compound; space group; case; functional; remark; result
cubic BAs (boron arsenide); F-43m; under (110)[1-10] shear, all other stress components relaxed; DFT-r2SCAN; -; "strain normal to the shear plane at 1.4% shear strain 0.0 %; strain normal to the shear plane at 3.5% shear strain 0.0 %; strain normal to the shear plane at 7% shear strain -0.1 %; strain normal to the shear plane at 10.5% shear strain -0.3 %; strain normal to the shear plane at 14% shear strain -0.5 %; strain normal to the shear plane at 17.5% shear strain -1.0 %"
tetragonal TiAl₃ (titanium trialuminide); I4/mmm; D0₂₂-type, [100] shear on (010), only the resolved shear stress nonzero; DFT-r2SCAN; -; "strain normal to the shear plane at 1.4% shear strain 0.0 %; strain normal to the shear plane at 3.5% shear strain 0.2 %; strain normal to the shear plane at 7% shear strain 0.9 %; strain normal to the shear plane at 10.5% shear strain 1.9 %; strain normal to the shear plane at 14% shear strain 3.3 %; strain normal to the shear plane at 17.5% shear strain 5.0 %"
rhombohedral LiTaO₃ (lithium tantalate); R3c; LiNbO₃-type, equibiaxial tensile strain in the (11-20) plane, relaxed along the plane normal; DFT-r2SCAN; past the first instability in r2SCAN; "out-of-plane strain at 16.5% biaxial strain -8.4 %; out-of-plane strain at 17% biaxial strain -8.7 %; out-of-plane strain at 18% biaxial strain -9.4 %"
hexagonal BeO (beryllium oxide); P6₃mc; wurtzite phase, under pure shear stress on the (10-10) plane in the [-12-10] direction; DFT-r2SCAN; -; "strain normal to the shear plane at 1.4% shear strain 0.0 %; strain normal to the shear plane at 3.5% shear strain 0.1 %; strain normal to the shear plane at 7% shear strain 0.5 %; strain normal to the shear plane at 10.5% shear strain 1.0 %; strain normal to the shear plane at 14% shear strain 1.7 %; strain normal to the shear plane at 17.5% shear strain 2.5 %"